Computed values

Crystal & Space group & System & Theory & Result \\
\hline
Ta4Ru & I4/m & - & HSE12s & electronic density of states near the Fermi level (within about 0.2 eV) 0.523 states/eV per atom \\
MgScNi & Cmcm, orthorhombic & (001) surface plane, 7.5 Å thin film & HSE & electronic density of states near the Fermi level (within about 0.2 eV) 0.690 states/eV per atom \\
MgIrGe & P4/nmm, tetragonal & (100) surface plane, 12.2 Å thin film & LDA & electronic density of states near the Fermi level (within about 0.2 eV) 0.516 states/eV per atom \\
ZrFeSb & P63mc, hexagonal & - & MS0 & electronic density of states near the Fermi level (within about 0.2 eV) 0.401 states/eV per atom; spin polarization ratio near the Fermi energy -5.26 %; largest atomic spin magnetic moment 1.731 μB \\
TiIr5 & Cmmm, orthorhombic & (010) surface plane, 11.6 Å thin film & optPBE-vdW & electronic density of states near the Fermi level (within about 0.2 eV) 1.001 states/eV per atom \\
LaPd4Ge2 & P42/mnm, tetragonal & (001) surface plane, 9.8 Å thin film & MS-B86bl & electronic density of states near the Fermi level (within about 0.2 eV) 0.682 states/eV per atom \\
HfZrRuRh & F-43m & - & GGA-PBEsol & electronic density of states near the Fermi level (within about 0.2 eV) 0.743 states/eV per atom; Hill-averaged shear modulus GH 47.42 GPa; VRH-averaged elastic modulus E 131.7 GPa; stiffness matrix element C11 235.0 GPa; stiffness matrix element C12 176.7 GPa; stiffness matrix element C44 65.67 GPa \\
Ag2Cu & Fmmm, orthorhombic & (001) surface plane, 16.4 Å thin film & BEEF-vdW & electronic density of states near the Fermi level (within about 0.2 eV) 0.270 states/eV per atom \\